{"formula": "monoclinic hafnium oxide", "sg": "P2_1/c, no. 14", "case": "Mg_Hf center, μ_tot(q = -1) = 1 μB, μ_tot(q = -2) = 0 μB", "xc": "DD-r2SCAN + one-dimensional multiphonon theory with HSE06 coupling", "remark": "one charge is never the lowest (negative U); the host also self-traps holes; from an extrapolated curve; near or past the s-wave limit, so it only shows fast capture; such values missed their lab check badly, and real capture can be far faster", "direct multiphonon capture cross-section at 300 K (hole capture at charge -2) [cm²]": 2.8e-12}
{"formula": "4H-SiC", "sg": "P63mc", "case": "interstitial C, net spin 2 μB at charge 0 and 1 μB at charge -1, in a metastable form at charge 0", "xc": "HISS + one-dimensional multiphonon theory with HSE06 coupling", "remark": "from an extrapolated curve; other routes probably dominate; such values missed their lab check badly, and real capture can be far faster", "direct multiphonon capture cross-section at 300 K (hole capture at charge -1) [cm²]": 5.7e-22}
{"formula": "beta-Si3N4", "sg": "P63/m", "case": "P on N's site, on the N site with 3 Si neighbours at a mean 1.74 Å, net spin 1 μB at charge +1 and 0 μB at charge 0, in a metastable form at charge +1", "xc": "HISS + one-dimensional multiphonon theory with HSE06 coupling", "remark": "one charge is never the lowest (negative U); one vibration describes it poorly; from an extrapolated curve; such values missed their lab check badly, and real capture can be far faster", "direct multiphonon capture cross-section at 300 K (hole capture at charge 0) [cm²]": 9.2e-15}
{"formula": "wurtzite GaN", "sg": "P63mc", "case": "Re on Ga's site, net spin 1 μB at charge +3 and 2 μB at charge +2", "xc": "r2SCAN + one-dimensional multiphonon theory with HSE06 coupling", "remark": "other routes probably dominate; the repulsion is overstated; such values missed their lab check badly, and real capture can be far faster", "direct multiphonon capture cross-section at 300 K (hole capture at charge +2) [cm²]": 2.6e-24}